Within transition-state theory on optB88-vdW//r2SCAN+rVV10, the reaction Ru(tmm)(CO)3 → Ru(tmm)(CO)2* + CO (Ru(tmm)(CO)3 = tricarbonyl(trimethylenemethane)ruthenium) at a full inhibitor layer of butylphosphonic acid (bound by BuPO3H2 + OH* → PC4H10O3* + H2O; 3.4 per nm²) on amorphous SiO2 surface with an OH density of 4.1 nm⁻² (1.45 nm² cell, gas at 10 Pa) (remark: not checked against measurements; from a constrained structure, not a true saddle; one patch of a glass that a learned potential made; the slab has a lower form; with estimated vibrations) is found to have a common logarithm of the forward reaction rate coefficient (per second, from the adsorbed state) at 250 °C of -23.2.